Calculated properties

At the r2SCAN meta-GGA level, Y₃Au₂Cd₃ (#189) shows a cell volume per atom of 24.0 Å^3/atom. According to r2SCAN meta-GGA, Y₃Ga₃Ge (#44) has a calculated bandgap energy of 0.00 eV. According to r2SCAN+rVV10, C₂₄H₄₀N₂O₁₂ (#2) has an electric field gradient Vzz at N of -2.94 ×10²¹ V/m², a ηQ(N) of 1, a magnitude of e²qQ/h at the N site of 1.45 MHz and a frequency of the uppermost N NQR line of 1.45 MHz. According to r2SCAN meta-GGA, Sc3FeB7 (Cmcm) has a dNN(B–B) of 1.71 Å, a nearest-neighbour bond length d(Fe–B) of 2.18 Å and a nearest-neighbour bond length d(Sc–B) of 2.47 Å. According to r2SCAN+rVV10, YPSe₂S₂ (#2) has an E_f of -1.09 eV/atom. At the r2SCAN meta-GGA level, Sc₄HfAg₃ (#123) shows a reflectance at a wavelength of 450 nm of 43 %, a reflectance at a wavelength of 550 nm of 43 %, a reflectance at a wavelength of 633 nm of 53 % and a reflectance at a wavelength of 650 nm of 55 %. According to r2SCAN meta-GGA, NiAs-type PtSn (P63/mmc) has a mean atoms-in-molecules (AIM) basin volume for Pt of 22.2 Å3 and a mean atoms-in-molecules (AIM) basin volume for Sn of 18.4 Å3. According to r2SCAN+rVV10, Cs₂AcPaS₄ (#10) has a density of states at the Fermi energy including spin-orbit interaction of 0.48 per eV per atom. According to r2SCAN meta-GGA, Mn₂Ni₃Ga (#164) has a volume-normalised absorption cross-section of a small spherical particle in water over 400–700 nm of 18 μm²/μm³ and a volume-normalised absorption cross-section of a small spherical particle in water over 700–1350 nm of 8.7 μm²/μm³. At the r2SCAN shifted to the HSE06 gap level, Rb₂ZnGe₂O₆ (#20) shows a direct-transition absorption onset at α = 1 × 10⁴ cm⁻¹ of 4.90 eV, a calculated absorption onset relative to the band gap of 0.10 eV, a direct-transition absorption onset at α = 10 × 10⁴ cm⁻¹ of 5.92 eV, a direct-transition absorption coefficient α(589 nm) of 0.00 per μm and a η_max of an ideal 0.5 μm thick solar cell (direct transitions only) of 0.0 %. According to r2SCAN meta-GGA, Fe₆Ni₅Pt (#65) has a density of states at the Fermi energy including spin-orbit interaction of 0.63 per eV per atom and a cohesive energy with SOC of 4.78 eV/atom. According to r2SCAN+U, KLi₆WO₆ (#166) has a cell volume per atom of 9.9 Å^3/atom. According to r2SCAN meta-GGA, Fe₂NiPt (#139) has a cell volume per atom of 12.6 Å^3/atom. At the r2SCAN meta-GGA level, V₂WRu (#225) shows an E_f of -0.24 eV/atom. At the r2SCAN + spin-orbit coupling level, Sr4TeS3 (R-3m) shows a hole-band spin splitting of 0.00 meV, a linear spin-splitting coefficient for holes of 0.00 eV Å, a CB spin splitting of 0.00 meV and a spin-splitting coefficient α for conduction electrons of 0.00 eV Å. At the r2SCAN+rVV10 level, CoRhSe₄ (#10) (remark: metallic, and in good metals electrons carry most of the heat) shows a Pugh ratio (K/G) of 3.01, a speed of longitudinal sound waves of 3.70 km s⁻¹, a S-wave velocity VS of 1.77 km s⁻¹, an average sound velocity of 1.99 km s⁻¹, a Debye temperature (ΘD) of 224 K and a minimum lattice thermal conductivity of 0.58 W m-1 K-1.